Computed values

According to r²SCAN ΔSCF on r²SCAN+rVV10 geometries, a surface Cu atom (bonded to 8 Cu, and to C and In of the adsorbate; 0.2 Å above the adsorbate-free surface's top heavy atom; one of 2 alike) beside reacted InMe3 (split into CH3In (on Cu) and 2 × CH3 (on Cu)) on pristine copper (100) substrate (coverage 0.99 per nm²) (remark: its lab check passed, but had no case like this; other products may be lower) has a core-level Cu 2p3/2 binding energy (from the Fermi level, calibrated to one measured line) of 932.77 eV, a core-level Cu 2p3/2 binding-energy shift (relative to the substrate's own line) of -0.03 eV, an initial-state part of the Cu 2p3/2 shift (relative to the substrate's own line) of -0.01 eV and a final-state (screening) part of the Cu 2p3/2 shift (relative to the substrate's own line) of -0.02 eV.